Computed values

Q: What does LMBJ give for monoclinic Au2HgSSe3Sn [Cm] (remark: doubtful: the gap is so narrow that the bands may be crossed or inverted)?
A: The computed smallest direct gap is 0.103 eV.

Q: What does HSE06+D3(BJ) give for C8H18N2Te4 [C2/m]?
A: The computed smallest direct gap is 1.714 eV and the hole mass (harmonic mean over directions) is 0.972 m_e.